GaN(0001) surface precovered with 3/4 ML OH and 1/4 ML H$_{2}$O atop Ga, with 1.9 HCl per nm² then adsorbed, surface unit cell of 1.05 nm² by RPBE//r2SCAN+rVV10 (remark: a rebuilt layer, which a real surface needn't reach; the polar slab has an unscreened field; the starting surface has a lower form) -> E$_{vac}$(modified) − E$_{vac}$(unmodified), each relative to the potential deep in the slab 0.42 eV
Cl-for-H exchanged 4H-SiC(0001) (3.1 per nm²) starting from one H on every top Si, surface unit cell of 0.98 nm² by HSE06//r2SCAN+rVV10 (remark: on the hexagonally stacked one of this polytype's two terraces; r2SCAN+rVV10 missed its lab check on level shifts) -> E$_{vac}$(modified) − E$_{vac}$(unmodified), each relative to the potential deep in the slab 0.45 eV